Simulation summary

ZnSe, complex formed by Se-site N and Zn-site In ($\mathrm{N_{Se}}$–$\mathrm{In_{Zn}}$), in the q = 0 charge state by DFT-r2SCAN (remark: such values missed their lab check, which had only other elements) => initial-state contribution to the Zn 2p XPS binding-energy shift from the pristine crystal, averaged over 3 atoms 2.5 Å from the defect centre -0.33 eV, initial-state contribution to the Se 3d XPS binding-energy shift from the pristine crystal, averaged over 3 atoms 3.3 Å from the defect centre 0.25 eV, initial-state contribution to the Se 3d XPS binding-energy shift from the pristine crystal, averaged over 5 atoms 4.0 Å from the defect centre -0.07 eV, initial-state contribution to the Se 3d XPS binding-energy shift from the pristine crystal, averaged over 3 atoms 4.8 Å from the defect centre -0.11 eV, initial-state contribution to the Zn 2p XPS binding-energy shift from the pristine crystal, averaged over 2 atoms 5.3 Å from the defect centre 0.12 eV